First-principles data

With HSEsol, we obtain for MgCdZnSe3 (R3m, No. 160) (on the lattice of MgCdZnS3) a computed band gap of 2.50 eV. With MN12-SX, we obtain for ordered AlP0.75As0.25 (P-4m2, No. 115) (-0.8% uniaxial strain along [100]) a computed band gap of 2.08 eV. With DD-r2SCANH, we obtain for GaS2 (P1, No. 1) a computed band gap of 2.90 eV. With HSE06, we obtain for Al4CS4 (Cmc21) a computed band gap of 3.54 eV.